- isolated gallium atom on a free-standing hexagonal BN monolayer with a quadruple vacancy, formed by removing one N atom and the three atoms bonded to it: r2SCAN+rVV10 (remark: not checked against measurements; the atom falls into the opening, which then holds it; leaving the opening costs more) trans-sheet penetration energy barrier measured from the as-landed position 0.00 eV
- one Sb atom on suspended single-layer 1H-WSe<sub>2</sub> with two vertically aligned Se vacancies, one per face: rev-vdW-DF2 on r2SCAN+rVV10 geometries (remark: not checked against measurements) trans-sheet penetration energy barrier measured from the as-landed position 2.68 eV
- one Ca atom on a free-standing trigonal-prismatic (1H) WS<sub>2</sub> monolayer with two adjacent S top-bottom pairs missing: r2SCAN+rVV10 (remark: not checked against measurements; assumes that the spin changes freely) trans-sheet penetration energy barrier measured from the as-landed position 4.20 eV
- lone Li atom on a substrate-free h-BN monolayer having a single vacancy at an N site: r2SCAN+rVV10 (remark: not checked against measurements) permeation barrier through the sheet from the upper side, relative to the adsorption site where the atom lands 2.97 eV, out-of-plane diffusion barrier across the sheet from the bottom side, from the landing site 2.97 eV
- single Li atom on free-standing ML 1T-HfS<sub>2</sub> with a top-bottom S vacancy pair at the shortest possible separation: r2SCAN+rVV10 (remark: not checked against measurements) trans-sheet penetration energy barrier measured from the as-landed position 2.25 eV
- lone Na atom on free-standing graphene with a V3 trivacancy: HSE06+rVV10 on r2SCAN+rVV10 geometries (remark: not checked against measurements) trans-sheet penetration energy barrier measured from the as-landed position 1.95 eV
- single Au atom on suspended pristine single-layer 1H-WSe<sub>2</sub>, 2% biaxial tension applied: r2SCAN+rVV10 (remark: not checked against measurements) trans-sheet penetration energy barrier measured from the as-landed position 2.91 eV
- one indium atom on an unsupported 1T-phase ZrS<sub>2</sub> monolayer with one sulfur vacancy on the upper side: RPBE on r2SCAN+rVV10 geometries (remark: not checked against measurements; the saddle is unconfirmed) permeation barrier through the sheet from the upper side, relative to the adsorption site where the atom lands 3.41 eV, out-of-plane diffusion barrier across the sheet from the bottom side, from the landing site 3.57 eV
- one Mo atom on free-standing pristine monolayer 1H-NbS2: rev-vdW-DF2 (remark: not checked against measurements) trans-sheet penetration energy barrier measured from the as-landed position 2.05 eV, energy barrier for passing through the monolayer from its lowest-energy site 2.25 eV
- one Mg atom on free-standing monolayer 1H-MoSe2 with two neighbouring empty Se columns: RPBE on r2SCAN+rVV10 geometries (remark: not checked against measurements; assumes that the spin changes freely; leaving the opening costs more) trans-sheet penetration energy barrier measured from the as-landed position 0.76 eV, energy barrier for passing through the monolayer from its lowest-energy site 0.92 eV
- lone Sb atom on a one-layer-thick, defect-free h-BN membrane without a substrate: RPBE on r2SCAN+rVV10 geometries (remark: not checked against measurements; assumes that the spin changes freely) trans-sheet penetration energy barrier measured from the as-landed position 9.20 eV
- one Fe atom on free-standing monolayer 1H-WS2 with a vacancy of one W and all its six S neighbours: r2SCAN+rVV10 (remark: not checked against measurements; the empty opening is metastable; the atom falls into the opening, which then holds it; leaving the opening costs more) trans-sheet penetration energy barrier measured from the as-landed position 0.00 eV
- single Ti atom on suspended pristine single-layer 1H-WSe<sub>2</sub>, 6% biaxial tension applied: RPBE on r2SCAN+rVV10 geometries (remark: not checked against measurements; may not be converged; a trap on the path costs more to leave; the highest hop lies on one face, not in the crossing; assumes that the spin changes freely) trans-sheet penetration energy barrier measured from the as-landed position 0.44 eV
- one Sn atom on suspended single-layer 1H-WSe<sub>2</sub> with two vertically aligned Se vacancies, one per face: r2SCAN+rVV10 (remark: not checked against measurements) trans-sheet penetration energy barrier measured from the as-landed position 2.95 eV
- one Ag atom on free-standing monolayer 1H-TaS2 with O in place of one S of the upper face: rev-vdW-DF2 (remark: not checked against measurements) permeation barrier through the sheet from the upper side, relative to the adsorption site where the atom lands 3.78 eV, out-of-plane diffusion barrier across the sheet from the bottom side, from the landing site 3.96 eV
- one Au atom on free-standing monolayer 1T-TiS2 with one S vacancy in the upper face: r2SCAN+rVV10 (remark: not checked against measurements) permeation barrier through the sheet from the upper side, relative to the adsorption site where the atom lands 2.62 eV, out-of-plane diffusion barrier across the sheet from the bottom side, from the landing site 0.84 eV